First-principles data

At the r2SCAN meta-GGA level, a (1 0 1) slab of SnNb (space group Pnma) (remark: on (101), next to Nb) shows a DFT-r2SCAN reaction barrier for H₂O dissociation from the adsorbed molecular precursor of 0.60 eV and an E_TS for H₂O dissociation in r2SCAN of -0.242 eV.
At the HSE06 hybrid DFT level, wadeite-type TiK₂Si₃O₉ shows a calculated smallest direct gap of 5.18 eV.
At the r2SCAN meta-GGA level, the (110) surface of Mn2FeSn (space group Imm2) shows an electron work function of 4.01 eV.
According to r2SCAN meta-GGA, ZrFe10Si2 (space group Immm) has a cell volume per atom of 12.4 Å³ per atom.
At the r2SCAN+rVV10 level, RuZn₇Hg₂₄Se₃₂ (space group Fmm2) shows a formation energy of -0.33 eV per atom.
According to HSE06 hybrid DFT, Al₂₄FeY₇O₄₈ (space group C2) has a calculated E_g of 3.31 eV.
According to r2SCAN meta-GGA, a (1 1 1) slab of V₂ZnO₄ (space group Fd3̄m) has a specific surface energy of 1.55 J m⁻².
According to r2SCANh, Ga₁₅TlN₁₆ (space group Im3̄m) has a cell volume per atom of 9.6 Å³ per atom.
According to HSE06 hybrid DFT, ordered Mg₀.₇₅Zn₀.₂₅O (space group R3̄m) has a calculated E_g of 5.22 eV.
At the HSE06 hybrid DFT level, NiMg₃O₄ (space group Pm3̄m) shows a calculated smallest direct gap of 5.49 eV.
According to the study of a defect in HSE06 (with r2SCAN+rVV10's lattice and size correction), an interstitial Al atom (Alᵢ) in ordered MgSe₀.₇₅S₀.₂₅ (space group R3m) has a deepest defect level from the nearest band edge (HSE06) of 1.66 eV.
According to an optimally tuned hybrid with spin-orbit coupling, MoSrBa₂O₆ (space group P2₁/c) has a calculated E_g of 4.07 eV.
According to a learned potential, on slabs that it relaxed and DFT didn't, Hf₂CBi (space group P6₃/mmc) has a ⟨γ⟩_Wulff (MLIP-relaxed slabs, not DFT-relaxed) of 1.50 J m⁻², a relative area of the predominant {hkl} family on the equilibrium crystal shape (ECS), from MLIP-optimized slabs without DFT reoptimization of 39 %, an equilibrium morphology flatness from MLFF-optimised slabs without DFT re-optimisation of 1.362, an elongation of the Wulff polyhedron based on surface slabs relaxed by a machine-learned force field instead of DFT of 1 and an equilibrium morphology sphericity (slabs optimised by ML potential, not by DFT) of 0.93.
According to r2SCAN+rVV10, a (112̄0) slab of Zr₂Pa (space group P6̄m2) has an electron work function of 4.02 eV.
Experimentally, Sb2Se3 (Pnma) has a band gap of 1.18 eV (298 K). At the GW (G0W0@HSE06) level, rhombohedral Sb2Se3 (space group R-3m) (start: HSE06) shows a calculated E_g of 0.42 eV.
At the DFT (PBEsol) level, a (1 1 0) slab of IrTiGe (space group Ima2) shows an electron work function of 4.34 eV.